Simulation summary

PET-OMat-S (machine-learned potential) run on ordered CaTe0.75Se0.25 (Pm-3m) finished: vt (polycrystal) = 2.445 km/s, ΘD (elastic) = 255.7 K